DFT results

RPBE predicts that aluminium arsenide (AlAs) in #216 ([221] tensile deformation with full transverse and shear relaxation) has a true stress at 1% elongation of 1.10 GPa, a true stress at 2.5% elongation of 2.69 GPa, a true stress at 5% elongation of 5.15 GPa, a true stress at 7.5% elongation of 7.31 GPa, a true stress at 10% elongation of 9.14 GPa and a true stress at 12.5% elongation of 10.6 GPa.